DFT results

## AlCl adsorption complex on clean Cu(111), coverage 1.14 per nm², intact
r2SCAN+rVV10 results
remark: this method missed its lab check
E_ads (negative for stable adsorption): -2.66 eV

## amorphous InGaZnO₄ generated with a cooling rate of 270 K/ps, O atom (bonded to 3 Ga and 1 Zn; to 2 Ga and 1 Zn without the defect; 2.50 Å from the defect) at an O vacancy holding two H (charge 0; as two H on metals; the missing O was bonded to 2 In and 2 Ga; nearest metals Ga at 1.8 Å, In at 2.1 Å, Ga at 2.4 Å, In at 2.5 Å and In at 3.6 Å)
DFT-r2SCAN results
remark: such values missed their lab check; a learned potential made the glass
C_Q(¹⁷O): 3.72 MHz
EFG asymmetry parameter η: 0.83

## Al3 N4 Y1 (Cm), aluminum-site sodium (Na_Al), an ordered alloy, on the 2a site with 4 N neighbours at a mean 1.95 Å
r2SCAN with HSE06 band edges results
remark: a further charge may be stable
most positive thermodynamically stable charge state: 0.00 e
lowest stable charge state: -2 e

## the reactant complex of the gas-phase reaction Si(CH3)2(N(CH3)2)2 + Si(NH2)(OSiH3)3 → Si(CH3)2(N(CH3)2)(NHSi(OSiH3)3) + HN(CH3)2, singlet; second reactant: a molecular model of an amino group on oxide; surface modeled: silicon oxynitride
ωB97X-D3(BJ) results
H-N bond distance (bond that forms during the reaction): 2.04 Å
MBO of the H–N bond that forms in the reaction: 0.05

## vitreous Si₃N₄, reaction Si-N + NH3 → Si-NH2 + H-N of one molecule with one Si-N bond, at one 1.84 Å bond picked as typical, with the attacked Si bonded to 4 N, and the leaving N to 3 Si at angles of 102° and 118° to the bond
r2SCAN+rVV10 results
remark: barely checked against measurements; a learned potential made the glass; other bonds change too; probably about 0.2 eV too low, to judge by coupled cluster on molecules; the highest of 2 saddles; a higher saddle may lie on the way
energy of the transition state with respect to the separated reactants (free molecule and glass): 2.32 eV

## polar orthorhombic Hf₀.₅Zr₀.₅O₂ (space group 29) with a cation-site Ge fraction of 6.25%, (001) film at -1% biaxial strain, one quasi-random Hf15Zr15Ge2O64 cell
r2SCAN+rVV10 results
volume/cation: 32.97 Å³
mean polar displacement of the anions from their fluorite sites: 0.253 Å
average biaxial film stress σf (compressive negative): -4.3 GPa

## amorphous In-Zn-O with In:Zn = 1:2, Zn atom (bonded to 4 O; 3.66 Å from the defect) at interstitial H (charge +1; as a hydroxyl; nearest metals Zn at 2.3 Å, In at 2.6 Å, In at 2.8 Å, In at 2.9 Å and Zn at 3.2 Å)
LAK on r2SCAN geometries results
remark: such values missed their lab check; a learned potential made the glass
nuclear quadrupole coupling constant C_Q of ⁶⁷Zn: 15.5 MHz

## AB-type thermal ALD of IrSi (A = IrH(PF₃)₄, B = Si₂H₆) on Si-terminated IrSi(011) (cell axes b < a < c), doses: 10 Pa for 2 s then 100 Pa for 10 s, with 5 s purges
a mean-field microkinetic model on RPBE//rev-vdW-DF2 (worse than guessing on published processes) results
remark: this model missed its lab check; growth from the precursor alone may be false; saturation is unsure, as dense layers rebuild the surface; no growth of IrSi; that may be false, as this functional puts deposition too far uphill
net Ir gain per ALD cycle at a substrate temperature of 400 °C: 0.00 atoms/nm²
net Si gain per ALD cycle at a substrate temperature of 400 °C: 0.00 atoms/nm²

## baddeleyite-type HfO₂, oxygen-site selenium (Se_O), on the O site with 4 Hf neighbours at a mean 2.20 Å, net spin 0 μB at charge +6 and 1 μB at charge +5, in a metastable form at charge +6
DFT-r2SCAN results
remark: it has rearranged away from the named sites; one charge is never the lowest (negative U); an unsure charge correction; one vibration describes it poorly; one charge would lose its carrier to a band; from an extrapolated curve; such values missed their lab check
Huang-Rhys parameter for charge state +6, from the relaxed geometry of charge state +5: 60

## CCHC* on Si-terminated TiSi(210) (cell axes b < c < a)
RPBE//rev-vdW-DF2 results
remark: the same calculation in rev-vdW-DF2 missed its lab check
formation energy relative to CH₄(g) and H₂(g): 5.11 eV

## ZrSi (Cmcm), randomly placed Zr atoms on Si sites, 6.2 per 100 lattice sites, or 12% of the Si sites
DFT-PBEsol results
shortest Si–Si distance: 2.35 Å
shortest Si–Zr distance: 2.56 Å
shortest Zr–Zr distance: 2.55 Å

## H atom in an interstitial position near the boundary between monoclinic HfO₂(001) and amorphous SiO₂, 4.4 Å into the amorphous SiO2 from interface 2, bonded to 1 O at charge +1, bonded to 1 Si at charge -1
DFT-r2SCAN results
remark: one site in one model; a metastable level in HSE06; its depth differs with its charge; the same calculation in HSE06 missed its lab check
E(+1/0) − Ev, m-HfO₂: 3.81 eV

## (001) surface of SnF₄, reaction Sn(HCOO)* + 3 F* → Sn vacancy + SnF3(HCOO)(g) at a top Sn atom (originally bonded to 6 F), 1.65 nm² cell
r2SCAN+rVV10 results
remark: not checked against measurements
E_des of the etch product: 4.32 eV

## gas-phase ion-pair formation e⁻ + InMe(vinyl) → InMe⁺ + C2H3⁻ + e⁻
CCSD(T)//ωB97X-D3(BJ) results
remark: not checked against measurements
thermochemical threshold at 0 K: 8.15 eV

## AlN(10-10) (clean surface), C atom (in C4H12NSi; bonded to 3 H and Si; one of 2 alike) of reacted SiMe3(NMe2) (split into C4H12NSi (on Al and N) and CH3 (on Al)), coverage 1.08 per nm²
r2SCAN ΔSCF on r2SCAN+rVV10 geometries results
remark: not checked against measurements; other products may be lower
C 1s core-level shift relative to C bonded to 3 H and one Si in gas-phase SiMe3(NMe2): -0.45 eV
initial-state contribution to ΔEB(C 1s), referenced to the C site with one Si and 3 H neighbors in (CH3)3SiN(CH3)2(g): 0.77 eV
final-state contribution to the C 1s core-level shift relative to C bonded to 3 H and Si in gas-phase SiMe3(NMe2): -1.22 eV

## atomic H adsorbed on amorphous Al2O3 with 7.2 F per nm², coverage 0.90 per nm²
rev-vdW-DF2//r2SCAN+rVV10 results
remark: not checked against measurements; one small patch, and a learned potential made the glass; the surface is metastable, as it has a lower form
E_ads (negative for stable adsorption): -1.00 eV
adsorption energy E_ads, with ½ E(H₂) as the adsorbate reference: 1.43 eV

## non-crystalline Al₂O₃ layer over a non-crystalline In₃GaZn₂O₈ underlayer, Al atom (bonded to 4 O at 1.72 to 1.84 Å; 2.1 Å from the defect's centre; 1.9 Å into the amorphous Al2O3 from the interface) at an O vacancy (charge 0; 0.1 Å into the amorphous In3GaZn2O8 from the interface) in a stack
r2SCAN ΔSCF on HSE06 geometries results
remark: atoms' shifts narrowly missed their lab check; one small model of the interface; not converged with the cell's size; the frozen core made Al's shifts 12% off in test molecules
ΔEB(Al 2p) referenced to the average line position inside the a-Al₂O₃ layer without the defect: -0.02 eV

## HfZrO4 (Pc), Cu migration by the interstitial mechanism, an ordered alloy, path: the lowest for long-range travel along one line, charge +2
DFT-PBEsol results
remark: a rival form or path lies close; the supercell may bias an open shell's anisotropy; not checked against measurements
biaxial strain sensitivity of the activation energy for migration, (001) plane, tension positive: -35 meV/%
strain derivative of the migration barrier for uniaxial stress along [100] (tensile strain positive): -20 meV/%

## 5-atom Sb cluster supported on α-cristobalite SiO₂(101) with a single-silanol density of 4.9 nm⁻², lowest form found, unreacted with the surface
r2SCAN+rVV10 results
remark: this method missed its lab check
Eb/n relative to isolated adatoms (positive = attractive): 2.06 eV
energy cost of splitting off one atom as an isolated adatom: 1.50 eV
per-atom atomisation energy of the adsorbed cluster into gas-phase atoms, leaving the clean slab: 2.25 eV
binding energy relative to separate adsorbed clusters of 3 and 2 atoms (positive if bound): 2.33 eV

## reaction CF₃COOH(g) → CF₃CO(g) + OH(g), parent molecule: trifluoroacetic acid
B2GP-PLYP-D3(BJ)//ωB97X-D3(BJ) results
remark: not checked against measurements
bond dissociation energy D_0: 4.58 eV

## cubic AlAs, aluminum-site boron (B_Al), neutral
r2SCAN + T-matrix and Boltzmann transport results
remark: this method missed its lab check
concentration of defects at which the phonon thermal conductivity at room temperature falls by 10%: 8.8e+18 cm⁻³
concentration of defects at which the phonon thermal conductivity at room temperature falls by 50%: 1.5e+20 cm⁻³

## Al3 Ni2 (P-3m1), Ni randomly substituted for Al, 12.0 per 100 lattice sites, or 20% of the Al sites
DFT-PBEsol results
shortest Al–Al distance: 2.64 Å
shortest Al–Ni distance: 2.30 Å
shortest Ni–Ni distance: 2.32 Å

## the gas-phase dissociation TeO2(OH)2⁻ → TeO2(OH)⁻ + OH
ωB97M-V//ωB97X-D3(BJ) results
remark: not checked against measurements
ΔE_diss(0 K): 1.09 eV

## gaseous SnFI3, name: fluorotriiodotin
binary-encounter-Bethe (BEB) theory on Hartree-Fock orbitals with an ωB97M-V threshold results
remark: not checked against measurements
kiz (Maxwellian, Te = 2 eV): 6.6e-16 m³/s
kiz (Maxwellian, Te = 3 eV): 5.4e-15 m³/s
kiz (Maxwellian, Te = 5 eV): 3.3e-14 m³/s
kiz (Maxwellian, Te = 10 eV): 1.5e-13 m³/s